formula; space group; system; functional; zero phonon line (electron capture at charge 0) [eV]; relaxation energy (electron capture at charge 0) [eV]; mean phonon energy (electron capture at charge 0) [meV]; lower bound on the Huang Rhys factor (electron capture at charge 0); classical barrier to nonradiative capture (electron capture at charge 0) [eV]; emission peak if radiative (electron capture at charge 0) [eV]
calcium aluminum antimonide Ca5Al2Sb6; Pbam; substitutional Sn on the Sb site (Sn_Sb), 4h position, fractional coordinates 0.02, 0.4, 0.5; r2SCAN+rVV10 with HSE06 band edges; 0.35; 0.14; 24; 5.6; 0.08; 0.21